DFT results

r²SCAN+rVV10 predicts that I-covered TiN(100) at a coverage of 5.6 I atoms/nm², starting from the clean surface (surface area of 0.71 nm² per cell) has an average Bader charge, before surface modification, on surface Ti atoms that receive 1 added I of 1.84 e, a mean net atomic charge (Bader) after modification, surface Ti with 1 added I neighbours of 1.92 e, a starting mean length of the surviving Ti–N back bonds at surface Ti to which 1 added I will be bonded of 2.092 Å and an average length of the unbroken Ti–N back bonds after surface modification, for surface Ti atoms with 1 added I attached of 2.139 Å.
r²SCAN+rVV10 gives H-passivated 4H-SiC(0001), one H on each outermost Si, after 4.1 HF per nm² have been taken up (surface area of 0.98 nm² per cell) (remark: a rebuilt layer, which a real surface needn't reach; on the hexagonally stacked one of this polytype's two terraces) a mean net Bader charge before modification, lifted surface Si atoms bonded to 2 added F atoms of 2.87 e, a post-modification mean Bader charge, lifted surface Si bonded to 2 added F of 3.14 e, an average length on the unmodified surface of the back bonds to C that stay intact, for surface Si later lifted and bonded to 2 added F of 1.879 Å and an average length of the remaining back bonds to C on the modified surface, for lifted surface Si binding 2 added F of 1.850 Å.
r²SCAN+rVV10 gives a rearranged form of bare β-Si3N4(0001), after adsorbing 2.7 H per nm² (1.50 nm² cell) an average Bader charge, before surface modification, on surface N atoms that receive 1 added H of -2.25 e, a mean net atomic charge (Bader) after modification, surface N with 1 added H neighbours of -1.97 e, a starting mean length of the surviving N–Si back bonds at surface N to which 1 added H will be bonded of 1.652 Å and an average length of the unbroken N–Si back bonds after surface modification, for surface N atoms with 1 added H attached of 1.755 Å.
r²SCAN+rVV10 gives SrO-terminated tetragonal SrTiO₃ (001), originally clean, after adsorbing 5.0 HBr per square nanometre (surface area of 1.21 nm² per cell) (remark: a rebuilt layer, which a real surface needn't reach) a mean net Bader charge before modification, lifted surface Sr atoms bonded to 4 added Br atoms of 1.61 e, a post-modification mean Bader charge, lifted surface Sr bonded to 4 added Br of 1.58 e, an average length on the unmodified surface of the back bonds to O that stay intact, for surface Sr later lifted and bonded to 4 added Br of 2.754 Å and an average length of the remaining back bonds to O on the modified surface, for lifted surface Sr binding 4 added Br of 2.462 Å.
r²SCAN+rVV10 gives initially clean W(110) after adsorption of 1.2 N atoms per nm² (surface area of 0.85 nm² per cell) an average Bader charge, before surface modification, on surface W atoms that receive 1 added N of -0.07 e, a mean net atomic charge (Bader) after modification, surface W with 1 added N neighbours of 0.37 e, an initial mean bond distance to back-bonded W neighbours, intact bonds, for surface W that takes up 1 added N of 2.717 Å and a mean interatomic distance along intact W–W back bonds in the modified surface, for surface W binding 1 added N of 2.747 Å.
r²SCAN+rVV10 predicts that Si(111)-(2×2) adatom/rest-atom model + 0.7 HCl/nm² (adsorbed on the bare surface) (surface area of 1.53 nm² per cell) (remark: a rebuilt layer, which a real surface needn't reach) has an average Bader charge, before surface modification, on surface Si atoms that receive 1 added Cl of -0.13 e, a mean net atomic charge (Bader) after modification, surface Si with 1 added Cl neighbours of 0.61 e, an initial mean bond distance to back-bonded Si neighbours, intact bonds, for surface Si that takes up 1 added Cl of 2.398 Å and a mean interatomic distance along intact Si–Si back bonds in the modified surface, for surface Si binding 1 added Cl of 2.372 Å.
r²SCAN+rVV10 gives I/Ge(100), coverage 3.1 I nm⁻², adsorbed on the clean p(2×2) buckled-dimer reconstruction (surface area of 1.28 nm² per cell) an average Bader charge, before surface modification, on surface Ge atoms that receive 1 added I of 0.07 e, a mean net atomic charge (Bader) after modification, surface Ge with 1 added I neighbours of 0.26 e, an initial mean bond distance to back-bonded Ge neighbours, intact bonds, for surface Ge that takes up 1 added I of 2.500 Å and a mean interatomic distance along intact Ge–Ge back bonds in the modified surface, for surface Ge binding 1 added I of 2.486 Å.
r²SCAN+rVV10 gives initially clean Ru(101̄0) after adsorption of 17.4 H atoms per nm² (surface area of 0.92 nm² per cell) (remark: r2SCAN+rVV10's magnetism here may be an artefact) an average Bader charge, before surface modification, on surface Ru atoms that receive 2 added H of -0.03 e, a mean net atomic charge (Bader) after modification, surface Ru with 2 added H neighbours of 0.15 e, an initial mean bond distance to back-bonded Ru neighbours, intact bonds, for surface Ru that takes up 2 added H of 2.642 Å and a mean interatomic distance along intact Ru–Ru back bonds in the modified surface, for surface Ru binding 2 added H of 2.647 Å.
r²SCAN+rVV10 predicts that a rearranged m-ZrO₂(001) slab with HBr adsorbed on the bare surface at an areal density of 8.4 nm⁻² (surface area of 1.07 nm² per cell) (remark: a rebuilt layer, which a real surface needn't reach) has an average Bader charge, before surface modification, on surface O atoms that receive 1 added H of -1.26 e, a mean net atomic charge (Bader) after modification, surface O with 1 added H neighbours of -1.31 e, a starting mean length of the surviving O–Zr back bonds at surface O to which 1 added H will be bonded of 2.002 Å and an average length of the unbroken O–Zr back bonds after surface modification, for surface O atoms with 1 added H attached of 2.143 Å.
r²SCAN+rVV10 gives clean Si₀.₅Ge₀.₅(100)-p(2×2) with asymmetric dimers after uptake of 6.5 Cl/nm² (surface area of 1.23 nm² per cell) (remark: one random arrangement of the alloy) an average Bader charge, before surface modification, on surface Si atoms that receive 1 added Cl of 0.03 e, a mean net atomic charge (Bader) after modification, surface Si with 1 added Cl neighbours of 0.94 e, a ⟨d⟩ before modification (intact back bonds to Ge and Si, surface Si receiving 1 added Cl) of 2.382 Å and an avg. length of intact Si–Ge/Si–Si back bonds, after modification, surface Si with 1 added Cl of 2.402 Å.
r²SCAN+rVV10 gives initially clean NbN(100) after O-for-N substitution at 2.6 nm⁻² (surface area of 0.78 nm² per cell) (remark: a rebuilt layer, which a real surface needn't reach) an average Bader charge, before surface modification, on surface Nb atoms that receive 1 added O of 1.76 e, a mean net atomic charge (Bader) after modification, surface Nb with 1 added O neighbours of 1.59 e, a starting mean length of the surviving Nb–N back bonds at surface Nb to which 1 added O will be bonded of 2.202 Å and an average length of the unbroken Nb–N back bonds after surface modification, for surface Nb atoms with 1 added O attached of 2.170 Å.
r²SCAN+rVV10 predicts that initially bare ZrN(100) after substitution of 2.4 N per nm², each by 2 O (surface area of 0.84 nm² per cell) (remark: a rebuilt layer, which a real surface needn't reach) has an average Bader charge, before surface modification, on surface Zr atoms that receive 1 added O of 1.95 e, a mean net atomic charge (Bader) after modification, surface Zr with 1 added O neighbours of 2.01 e, a starting mean length of the surviving Zr–N back bonds at surface Zr to which 1 added O will be bonded of 2.277 Å and an average length of the unbroken Zr–N back bonds after surface modification, for surface Zr atoms with 1 added O attached of 2.261 Å.